Simulation summary

Within DFT (r2SCAN), H2ZrTeO6 [R-3] is found to have a mean atomic volume of 9.2 Å^3/atom.